First-principles data

[RPBE-D3//r2SCAN+rVV10] acetylacetone (enol) adsorbed on hydroxylated β-Ga2O3(010), with 5.8 terminal OH and 5.8 bridging OH per nm², coverage 0.73 per nm², reacted: split into C5H7O2 (on Ga) and H (on O), 1 O-H bond opened (remark: not checked against measurements; other products may be lower): reactive adsorption energy from the gas (negative if exothermic) = -0.96 eV
[LDA on PBEsol geometries] tetragonal AlTi (P4/mmm), disorder due to antisite defects, degree of long-range order η = 0.75, 1 for perfect order, 0 for a random alloy: density of states at the Fermi level = 0.88 states/(eV atom), energy above the perfect crystal = 0.060 eV/atom
[r2SCAN on HSE06 geometries] monoclinic HfO₂ (P2₁/c), Mo in an interstitial position, charge +3, spin 1/2, about C1 symmetry, nucleus: O with 1 Mo at 2.04 Å and 3 Hf at 2.17 to 2.18 Å, 2.04 Å from the atom with the most spin (remark: in a test radical the isotropic part was over 25% off the all-electron value): isotropic ¹⁷O hyperfine coupling a = -5.04 MHz, axial ¹⁷O hyperfine coupling b (A∥ = a + 2b) = -7.89 MHz
[RPBE at r2SCAN's lattice] HfZrO4 (Pc), Si on Hf's site next to a vacancy of Zr, polar orthorhombic phase, Hf and Zr in alternate (001) planes, charge -4, C1 symmetry: mean distance from Si to 2 O neighbours (for the defect's Si) = 1.616 Å
[B2GP-PLYP-D3(BJ)//ωB97X-D3(BJ)] gas-phase dissociative electron attachment e⁻ + SeMe(iPr) → SeMe + iPr⁻ (remark: not checked against measurements): thermochemical threshold energy at 0 K = 2.81 eV
[harmonic transition-state theory on optB88-vdW//rev-vdW-DF2] the reaction CH2OH* → HCHO* + H* on Cu(111) (remark: the same calculation in rev-vdW-DF2 missed its lab check on barriers): log10 of the forward rate constant in s⁻¹ (200 °C) = 4.7, log10 of the forward rate constant in s⁻¹ (300 °C) = 6.3, log10 of the forward rate constant in s⁻¹ (400 °C) = 7.3, log10 of the backward rate constant in s⁻¹ (300 °C, per site at unit coverages) = 5.2
[harmonic transition-state theory on optB88-vdW//rev-vdW-DF2] reaction Zn(Me-amd)(C2H5)* → Zn(C2H5)* + Me-amd* on Ir(111), Me-amd: N,N'-dimethylacetamidinate (remark: the same calculation in rev-vdW-DF2 missed its lab check on barriers; no saddle was found on the path): log10 of the forward rate constant in s⁻¹ (200 °C) = 12.8, log10 of the forward rate constant in s⁻¹ (300 °C) = 13.1, log10 of the forward rate constant in s⁻¹ (400 °C) = 13.1, log10 of the backward rate constant in s⁻¹ (300 °C, per site at unit coverages) = 6.0, log10 of the reaction probability per collision from the gas (300 °C) = 0.0
[transition-state theory on PBE0-D3(BJ)] the gas-phase reaction Zn(dmap)2 + H2O → Zn(OH)(dmap) + Hdmap, dmap: 1-dimethylamino-2-propoxo (remark: not checked against measurements; the saddle lies below the separated products; the reactants first form a complex; the barrier from the reactants' complex may be much higher): log10 of the rate per molecule in s⁻¹ under 100 Pa of the co-reactant (200 °C) = 4.9, log10 of the rate per molecule in s⁻¹ under 100 Pa of the co-reactant (300 °C) = 4.5, log10 of the rate per molecule in s⁻¹ under 100 Pa of the co-reactant (400 °C) = 4.1
[PBEsol ΔSCF on HSE06 geometries] Si(001) with an overlayer of SiO₂ (model 4), Si atom (bonded to 4 O at 1.60 to 1.63 Å; 3.0 Å from the defect's centre; 5.7 Å into the amorphous SiO2 from the interface) at a Si dangling bond (backed by three O) (charge 0; spin moment 1 μB; 3.3 Å into the amorphous SiO2 from the interface) in a stack (remark: atoms' shifts narrowly missed their lab check; one small model of the interface; the mean of any spin-split line; the frozen core made Si's shifts 12% too large in test molecules): core-level Si 2p binding-energy shift (relative to the same atom without the defect) = -0.04 eV
[DFT (r2SCAN)] one F atom replacing one O atom in a-In₂O₃, at the oxygen site with four indium nearest neighbours at 2.10, 2.18, 2.21 and 2.22 Å prior to defect formation (remark: a learned potential made the glass; not checked against measurements; one site in one model): reaction energy of filling the O vacancy (negative if favourable) (from ½F2, charge +2 when empty and +1 when filled, Fermi level at the conduction band minimum) = -3.21 eV
[LDA on r2SCAN+rVV10 geometries] a shorted capacitor of polar (Pca21) ZrO2 (001) between C-ended TaC(111) electrodes, 8 cation planes thick, rock-salt TaC strained to fit the film, abrupt single-domain model, polarization counted from cubic fluorite (remark: the same calculation in HSE06 missed its lab check; an electrode reconstructed): electron barrier (interface that the polarization points away from) = 1.71 eV, electron barrier (interface that the polarization points toward) = 1.73 eV, hole barrier (interface that the polarization points away from) = 2.15 eV, hole barrier (interface that the polarization points toward) = 2.13 eV
[DFT (r2SCAN)] amorphous InGaZnO4, Ga atom (bonded to 4 O; 3.62 Å from the defect) at interstitial H (charge -1; as H on metal; nearest metals In at 1.9 Å, In at 1.9 Å, Ga at 2.8 Å, Ga at 2.8 Å and Zn at 3.2 Å) (remark: such values missed their lab check; a learned potential made the glass; usually not the lowest form at this charge; includes a lasting rearrangement of the glass): quadrupole coupling C_Q of ⁷¹Ga = -14.3 MHz, field-gradient asymmetry η = 0.30
[r2SCAN+rVV10] SiMe2Cl2 adsorbed on hydroxylated anatase TiO2(001), with 4.7 terminal OH per nm², coverage 0.78 per nm², intact (remark: not checked against measurements; the real surface's reconstruction is left out): adsorption energy (negative if bound) = -0.85 eV
[PBE0-D3(BJ)//ωB97X-D3(BJ)] gaseous InMe2(OtBu), name: (tert-butoxo)dimethylindium (remark: not checked against measurements; an electronic state is unsure): vertical ionization energy = 8.61 eV
[LAK ΔSCF on r2SCAN geometries] a-InGaZnO (In:Ga:Zn = 1:1:2), Ga atom (neighbours O at 1.84, 1.87 and 1.88 Å; H at 1.56 Å; nearest metal Zn at 2.94 Å; 1.56 Å from the defect) at interstitial H (charge -1; as H on metal; nearest metals Ga at 1.6 Å, Ga at 2.4 Å, In at 2.4 Å, Zn at 2.5 Å and Zn at 3.2 Å) (remark: not checked against measurements; a learned potential made the glass; usually not the lowest form at this charge; without the cell's charged background, about 0.2 eV higher per unit of positive charge): core-level Ga 2p binding-energy shift (relative to its element's mean in the defect-free film) = -0.36 eV
[transition-state theory on optB88-vdW//r2SCAN+rVV10] amorphous SiO₂ with 4.1 OH per 100 Å² of surface, reaction [C2H3O2]* + MoF6 → F* + [C2H3O2]MoF5 at a full inhibitor layer of acetic acid (bound by AcOH + OH* → C2H3O2* + H2O; 3.4 per nm²), at a gas pressure of 10 Pa, in a 1.45 nm² simulation cell (remark: not checked against measurements; an unconfirmed saddle; one patch of a glass that a learned potential made; the slab has a lower form; with estimated vibrations): Arrhenius activation energy of the reaction from the adsorbed state (400 °C) = 1.31 eV, log10 of the rate constant of the reaction from the adsorbed state in s⁻¹ (400 °C) = 3.4, log10 of the reverse rate constant in s⁻¹ (400 °C) = 0.3, log10 of the reaction probability per collision (400 °C) = -12.4
[r2SCAN+rVV10] Si(100)-2×1:H, with a single H on every dimer atom, reaction Mo(PhEt)2 → Mo(PhEt)* + PhEt (with further changes of bonds; Mo(PhEt)2 = bis(ethylbenzene)molybdenum), lateral cell area: 1.18 nm² (remark: this method missed its lab check on barriers; a lower path may exist; an electron probably moves on adsorption; crowded by its periodic images; from a constrained structure, not a true saddle): activation barrier (from the adsorbed state) = 2.23 eV
[rev-vdW-DF2] dissociation step *CH₂NH₂ → *CH₂ + *NH₂ on the (110) facet of RhAl terminated by both Al and Rh (remark: not checked against measurements): reaction energy (each species adsorbed separately) = 0.15 eV
[r2SCAN-D4//ωB97X-D3(BJ)] the gas-phase dissociative electron attachment e⁻ + Nb(NtBu)(NEt2) → Nb(NEt2) + NtBu⁻ (remark: not checked against measurements; a ground state's spin is unsure): thermochemical threshold energy at 0 K = 4.66 eV
[transition-state theory on optB88-vdW//r2SCAN+rVV10 (no better than guessing on published processes)] bare TiN(100) versus hydroxylated monoclinic ZrO2(-111), with 4.5 bridging OH per nm², initial uptake of tetrakis(dimethylamido)zirconium after the inhibitor bis(dimethylamino)dimethylsilane (100 Pa; a layer with a one-molecule gap in each cell wherever it stays), gas-phase precursor at a pressure of 10 Pa (remark: r2SCAN+rVV10 missed its lab check on sticking probabilities; first steps on ideal surfaces, not a film's selectivity; this approach missed its lab check on selectivity; uptake on TiN(100) may be too high): log10 of the uptake rate on TiN(100) over that on ZrO2 (150 °C) = 0.0, log10 of the uptake rate on TiN(100) over that on ZrO2 (250 °C) = 0.0
[DD-PBE0] H at an interstitial site in amorphous In-Ga-Zn oxide (In:Ga:Zn = 2:3:1 at. ratio) (remark: a learned potential made the glass; not checked against measurements; some of its traps are shallow in r2SCAN, and may ionise in a larger cell): standard deviation over sites of the energy as a hydroxyl beside two trapped electrons less that as a hydride (charge -1) = 0.41 eV
[r2SCAN+rVV10] silicon (001)-2x1 passivated with hydrogen except at the sites involved, reaction SnH3* + H* → SnH2* + H2(g) (elimination from an adsorbed fragment; the group's H leaves with the other site's H) at the two atoms of one dimer (Ge-SnH3 and Ge-H), periodic cell with a 2.36 nm² cross section: zero-point correction to the activation barrier = -0.07 eV
[transition-state theory on rev-vdW-DF2//r2SCAN+rVV10] bare Ru(0001) slab, HfCl4 adsorbed on a full inhibitor layer of diethyl sulfide (bound by Et2S → C2H5S* + C2H5*; 2.5 per nm²), lateral cell area: 1.57 nm² (remark: not checked against measurements; the inhibitors move aside, over an unknown barrier; with estimated vibrations): Arrhenius activation energy of molecular desorption (250 °C) = 1.34 eV, log10 of the rate constant of molecular desorption in s⁻¹ (150 °C) = 1.7, log10 of the rate constant of molecular desorption in s⁻¹ (250 °C) = 4.7, log10 of the rate constant of molecular desorption in s⁻¹ (350 °C) = 6.8
[PBE0-D3(BJ)//ωB97X-D3(BJ)] gas-phase dissociative ionization e⁻ + TiCl2(NMe2)2 → TiCl(NMe2)2 + Cl⁺ + 2 e⁻ (remark: not checked against measurements): thermochemical threshold energy at 0 K = 17.44 eV
[DFT (PBEsol)] Ruddlesden-Popper Sr2TiO4 with 4 Pb for Sr in 4 formula units, lowest arrangement found, stress-free, space group P21/m, the ideal Ruddlesden-Popper cell's axes a ≤ b, single domain at 0 K and fixed strain (remark: the same calculation in r2SCAN+rVV10 missed its lab check): mean static permittivity = 37.4, static permittivity along a = 60.6, static permittivity along b = 25.0, static permittivity along c = 26.7
[B2GP-PLYP-D3(BJ)//ωB97X-D3(BJ)] gaseous RhMe(CO), name: carbonyl(methyl)rhodium (remark: not checked against measurements): vertical ionization energy = 8.07 eV, adiabatic ionization energy = 8.03 eV, vertical electron affinity = 0.37 eV, adiabatic electron affinity = 1.44 eV, anion vertical detachment energy = 2.43 eV
[r2SCAN ΔSCF on HSE06 geometries] amorphous Al₂O₃ film on amorphous InGaZnO₄, added F atom (bonded to 2 Al at 1.89 to 1.90 Å and 1 In at 2.40 Å; 0.7 Å into the amorphous Al2O3 from the interface) at an O vacancy with added 2 F (charge 0; 0.5 Å into the amorphous Al2O3 from the interface) in a stack (remark: atoms' shifts narrowly missed their lab check; one small model of the interface; includes a wider rearrangement of the stack; atoms move off their sites): core-level F 1s binding energy (from the valence band maximum of amorphous InGaZnO4, calibrated to one measured line) = 684.32 eV
[harmonic transition-state theory on optB88-vdW//rev-vdW-DF2] reaction of adsorbed RhCl(PF₃)₂ with adsorbed BH₂ to form adsorbed Rh(PF₃)₂ and BH₂Cl on Rh(211) (remark: the same calculation in rev-vdW-DF2 missed its lab check on barriers; the barrier may be far too high, as the path may not begin at the reactant's lowest pose; the path may not begin at the reactant's pose; only an estimate, as no saddle converged; further bonds break past the saddle): log10 of the backward rate constant in s⁻¹ (300 °C, per site at unit coverages) = 7.5
[optB88-vdW//r2SCAN+rVV10] bare Co(0001) slab, reaction EtOH → C2H5O* + H* (by C-H scission; EtOH = ethanol), lateral cell area: 0.84 nm² (remark: not checked against measurements): reaction energy (from the separated reactants to the adsorbed products) = -0.42 eV
[PBEsol + non-self-consistent spin-orbit coupling on rescaled r2SCAN geometries] tetragonal NbP (I4₁md), self-supporting film (orientation (112), thickness 1.09 nm), asymmetric slab of 10 atomic layers, Nb-terminated top surface, T = 300 K, transport along [111̄] (remark: not checked against measurements; functionals differ widely on its moments): ballistic conductance per width (Fermi level shifted by -0.2 eV) = 3.15 G₀/nm, ballistic conductance per width (Fermi level shifted by -0.1 eV) = 2.92 G₀/nm, ballistic conductance per width (Fermi level shifted by +0.1 eV) = 2.77 G₀/nm, ballistic conductance per width (Fermi level shifted by +0.2 eV) = 3.42 G₀/nm
[r2SCAN+rVV10] (0001) surface of α-Al₂O₃ with 2.9 HBr per nm² adsorbed on the clean surface, lateral cell area of 1.37 nm² (remark: from a provisional projection): mean ICOHP of the intact back bonds to O before the modification (surface Al bonded to 1 Br of the added atoms) = -6.94 eV, mean ICOHP of the intact back bonds to O after the modification (surface Al bonded to 1 Br of the added atoms) = -5.56 eV
[r2SCAN+rVV10//rev-vdW-DF2] Co/Si-terminated CoSi(100) with adsorbed SiO (remark: the same calculation in rev-vdW-DF2 missed its lab check; the slab's lower magnetic state isn't used): adsorption energy (negative if bound) = -3.04 eV, formation energy (against H2O(g), SiH4(g) and H2(g)) = -1.29 eV